crystal, symmetry, theory, work function [eV]
(11-20) Al₂Ga₃KP₆Sn surface, "P3m1, no. 156", DFT (r2SCAN), 4.57